Simulation summary

## antiparallel bilayer of H-WTe2 on GaS in AbbA AcA stacking, anion positions in capital letters, lowest plane first, strained to remove the lattice mismatch
LDA results
remark: not checked against measurements
energy relative to AbbA BaB stacking: 67.98 meV per unit cell
interlayer spacing between the facing atomic planes: 3.922 Å
electrostatic potential step (vacuum above minus below): 10.5 mV